- ZnInGaO4 (R3m), Be on In's site, ordered model, charge -1, Be relaxed off the site, no free-carrier scattering, 1e20 defects/cm³, averaged over directions: PBEsol (partly with r2SCAN force constants) + T-matrix and Boltzmann transport (remark: the same calculation in r2SCAN missed its lab check on dopants that give free carriers; the real, disordered material conducts heat much less well) κ_lat at 300 K with the defects modeled as pure mass disorder 21.5 W/(m·K)
- methylated a-SiO₂ representing SiOCH, with surface densities of 2.8 nm⁻² for Si-CH₃ and 1.4 nm⁻² for OH, reaction O-H* + SiH2I2 → O-SiH2I* + HI, 1.45 nm² supercell, gas pressure 10 Pa: transition-state theory on ωB97M-V//r2SCAN+rVV10 (remark: r2SCAN+rVV10 missed its lab check on sticking probabilities; one patch of a glass that a learned potential made; the slab may have a lower form) log10 of the site-normalised net rate (s⁻¹) at 150 °C, parallel reactions not considered -6.0, log10 of the site-normalised net rate (s⁻¹) at 250 °C, parallel reactions not considered -5.2, log10 of the site-normalised net rate (s⁻¹) at 350 °C, parallel reactions not considered -4.7, log10 of the site-normalised net rate (s⁻¹) at 450 °C, parallel reactions not considered -4.2
- monoclinic hafnium(IV) oxide, carbon–copper complex (C_{O}–Cuᵢ), lowest-energy configuration for each charge state: DFT-HSE06 (remark: not checked against measurements) change in charged-state formation energy at E_F = VBM, q = -1, hydrostatic ΔV/V = -1.5% 257 meV, change in charged-state formation energy at E_F = VBM, q = -1, hydrostatic ΔV/V = +1.5% -224 meV, change in defect formation energy at -2% biaxial strain in the (001) plane for charge state -1, with the Fermi level at the VBM 472 meV, change in defect formation energy at +2% biaxial strain in the (001) plane for charge state -1, with the Fermi level at the VBM -387 meV, ΔE_f (q = -1, E_F = E_VBM) at -1% strain under uniaxial stress along [100] 126 meV, ΔE_f (q = -1, E_F = E_VBM) at +1% strain under uniaxial stress along [100] -116 meV
- pristine Ru(0001), tetrakis(tert-butoxo)hafnium adsorbed on a full inhibitor layer of ethanol (bound by EtOH → C2H5O* + ½ H2; 5.7 per nm²), less one molecule per cell,, 1.57 nm² surface unit cell: optB88-vdW//r2SCAN+rVV10 (remark: not checked against measurements) molecular E_ads, negative for exothermic adsorption -1.18 eV
- BHBr(ads) → BBr(ads) + H(ads) on the Mo(110) surface: optB88-vdW//rev-vdW-DF2 (remark: the same calculation in rev-vdW-DF2 missed its lab check) transition-state energy relative to the adsorbed reactant 0.35 eV